Calculated properties

Q: What does r2SCAN shifted to the HSE06 gap give for Cd₃O₂ (Cc, monoclinic)?
A: The direct optical absorption coefficient α at λ = 589 nm is 19 per μm.

Q: What does r2SCAN+U shifted to the HSE06 gap give for Sr4Fe2WMoO12 (P-1)?
A: The direct optical absorption coefficient α at λ = 589 nm is 7.2 per μm.